Computed values

Sc3TiGa2Co6 (space group Immm) by PET-OMat-S (machine-learned potential) -> ΔE$_f$ -0.41 eV/atom
LiSr$_2$NTe (space group P4/mmm) by SevenNet-l3i5 (machine-learned potential) -> ΔE$_f$ -1.01 eV/atom
NaAu$_3$TiS$_4$ (space group P-43m) by GGA-PBEsol -> volume 22.6 Å³/atom
Pt$_2$Rh$_3$Au$_4$ (space group Fmm2) by SCAN -> computed E$_{gap}$ 0.00 eV
GaAl$_3$N$_2$P$_2$ (space group P3m1) by GGA-PBEsol -> shear modulus (VRH average) 51.83 GPa, E$_{Hill}$ 135.1 GPa, elastic tensor component C$_{11}$ 179.5 GPa, elastic tensor component C$_{12}$ 71.49 GPa, elastic tensor component C$_{13}$ 74.56 GPa, elastic tensor component C$_{33}$ 235.9 GPa
AlZr$_2$Ti (space group P4/mmm) by GGA-PBEsol -> basal-plane ρλ 7.768 10⁻¹⁶ Ω m², bulk resistivity × MFP, c direction 12.35 10⁻¹⁶ Ω m²
TiSnTe$_4$ (space group P3m1), under biaxial strain of +0.75% in the (0001) plane by r2SCAN+rVV10 (remark: without LO-TO splitting) -> top zone-centre optical mode 232 cm-1
Nb$_5$Ru (space group P4/mmm) by GGA-PBEsol -> ΔE$_f$ -0.13 eV/atom